Calculated properties

We ran r²SCAN on interstitial Sb (Sb_i) diffusion in zircon-type HfSiO4 (path: the lowest for long-range travel along one line, charge -1) (remark: a rival form or path lies close; it may have changed its form; not checked against measurements) and found that its migration energy at -2% biaxial strain in the (001) plane is 0.734 eV.